* OH-terminated α-cristobalite SiO₂(101) with 4.9 single Si-OH groups per nm², gain peak (mostly the antisymmetric Si-O stretch of O bonded to two Si) in the infrared difference spectrum (after less before, reacting groups only, field normal to the surface, 20 cm-1 line width) of the step O-H* + SiMe3(NEt2) → O-SiMe2(NEt2)* + CH4, 1.6 nm² cell: r2SCAN+rVV10 (remark: not checked against measurements; the product may have lower forms) gain in integrated IR intensity per cell, taken as that of one line of matching height 300 km/mol